Computed values

| Formula | Case | Functional | Remark | Isotropic part of the ²⁹Si hyperfine tensor [MHz] | ²⁹Si anisotropic hyperfine parameter b (with A∥ = a + 2b) [MHz] |
|---|---|---|---|---|---|
| Si | C interstitial next to a substitutional Sn impurity, charge -1, spin 1/2, about Cs symmetry, nucleus: Si with 3 Si at 2.34 to 2.37 Å and 1 Sn at 2.63 Å, 5.78 Å from the atom with the most spin | PBEsol on HSE06 geometries | probably depends on the cell's size; the isotropic part lacks core polarization | -72.9 | -5.08 |